Simulation summary

- monoclinic Ba2Rh2Ge (C2/c): r²SCAN volume-normalised absorption cross-section of a small spherical particle in water over 400–700 nm 17 μm²/μm³, volume-normalised absorption cross-section of a small spherical particle in water over 700–1350 nm 5.6 μm²/μm³
- monoclinic CaAu4Ge2 (C2/m): r²SCAN volume-normalised absorption cross-section of a small spherical particle in water over 400–700 nm 16 μm²/μm³, volume-normalised absorption cross-section of a small spherical particle in water over 700–1350 nm 3.8 μm²/μm³
- orthorhombic ScFe2C2 (Fddd): r²SCAN volume-normalised absorption cross-section of a small spherical particle in water over 400–700 nm 15 μm²/μm³, volume-normalised absorption cross-section of a small spherical particle in water over 700–1350 nm 5.0 μm²/μm³
- Fe2PtCu (Cmmm): r²SCAN volume-normalised absorption cross-section of a small spherical particle in water over 400–700 nm 16 μm²/μm³, volume-normalised absorption cross-section of a small spherical particle in water over 700–1350 nm 5.0 μm²/μm³
- Y3Ni2Sn4 (C2/m): r²SCAN volume-normalised absorption cross-section of a small spherical particle in water over 400–700 nm 16 μm²/μm³, volume-normalised absorption cross-section of a small spherical particle in water over 700–1350 nm 6.8 μm²/μm³
- trigonal Ti3Cu4In2 (P-3m1): r²SCAN volume-normalised absorption cross-section of a small spherical particle in water over 400–700 nm 14 μm²/μm³, volume-normalised absorption cross-section of a small spherical particle in water over 700–1350 nm 5.1 μm²/μm³
- tetragonal LaGa6 (P4/nbm): r²SCAN volume-normalised absorption cross-section of a small spherical particle in water over 400–700 nm 10 μm²/μm³, volume-normalised absorption cross-section of a small spherical particle in water over 700–1350 nm 3.1 μm²/μm³
- W2RhPt6 (C2/m): r²SCAN volume-normalised absorption cross-section of a small spherical particle in water over 400–700 nm 9.3 μm²/μm³, volume-normalised absorption cross-section of a small spherical particle in water over 700–1350 nm 2.8 μm²/μm³
- orthorhombic CaAgSi2 (Cmcm): r²SCAN volume-normalised absorption cross-section of a small spherical particle in water over 400–700 nm 15 μm²/μm³, volume-normalised absorption cross-section of a small spherical particle in water over 700–1350 nm 9.9 μm²/μm³
- Mn2O2Se (I4/mmm): r²SCAN volume-normalised absorption cross-section of a small spherical particle in water over 400–700 nm 44 μm²/μm³, volume-normalised absorption cross-section of a small spherical particle in water over 700–1350 nm 1.1 μm²/μm³
- elemental bismuth-IV: r2SCAN+rVV10 volume-normalised absorption cross-section of a small spherical particle in water over 400–700 nm 8.6 μm²/μm³, volume-normalised absorption cross-section of a small spherical particle in water over 700–1350 nm 2.3 μm²/μm³
- orthorhombic Ba3Pd2Zn3 (Cmcm): r²SCAN volume-normalised absorption cross-section of a small spherical particle in water over 400–700 nm 27 μm²/μm³, volume-normalised absorption cross-section of a small spherical particle in water over 700–1350 nm 6.1 μm²/μm³